Simulation summary

TASK run on single oxygen vacancy near the interface between (100)-oriented orthorhombic Hf0.5Zr0.5O2 and the amorphous SiO2 beneath it, depth into orthorhombic Hf0.5Zr0.5O2 from interface 1: 1.8 Å (remark: one site in one model; shallow levels aren't counted; the defect moves or rebonds away from this site) finished: lowest-energy charge state with the Fermi level at the valence-band maximum of orthorhombic Hf0.5Zr0.5O2 = 2 e, stable charge state with the Fermi level at the CBM of orthorhombic Hf0.5Zr0.5O2 = -2 e